Simulation summary

According to LAK on r²SCAN geometries, an O atom (neighbours Ga at 1.83 Å (which has 3 O), Zn at 1.91 Å (4 O), Zn at 1.97 Å (4 O); 3.16 Å from the defect) at an O vacancy holding one H (charge 0; as H on metal; the missing O was bonded to 1 Ga and 2 Zn; nearest metals Ga at 1.9 Å, Zn at 1.9 Å, Zn at 2.2 Å, Zn at 3.4 Å and Ga at 3.8 Å) in InGaZnO4 with an amorphous structure (remark: a learned potential made the glass; it may ionize in a larger cell; this form is never the stable one in HSE06) has a Ns↑ − Ns↓ in the atom's PAW sphere of 0.009 electrons and a l = 1 projected spin population in the atom's PAW augmentation sphere of 0.051 electrons.